r²SCAN predicts that the (0001) trigonal Hf5N6 surface (space group P-3m1) (remark: on (0001), O next to Hf, H to N) has a H2O dissociated-state energy with the fragments next to each other (r2SCAN meta-GGA) of -1.41 eV.
r²SCAN predicts that tetragonal MgPd2Cu (space group P4/mmm) has a volume per atom of 14.2 Å3/atom.
r2SCAN+rVV10 gives rhombohedral CdSn4Te5 (space group R-3m) a volume per atom of 30.8 Å3/atom.
r²SCAN gives the (001) tetragonal PdBi2 surface (space group I4/mmm) a surface energy per unit area of 0.20 J m⁻².